Computed values

Crystal; Space group; Theory; Remark; Formation energy from the elements [eV/atom]
Sn2Si5Ge; Pm; DFT (LDA); doubtful: it includes the strain energy of another functional's geometry; 0.13
Ga2AlSb3; C222; DFT-PBEsol; -; -0.12
Ca2In4S7O; R3m; DFT-HSE06; doubtful: it includes the strain energy of another functional's geometry; -1.16
Mo5Sn; Cmmm; DFT-r2SCAN; -; 0.16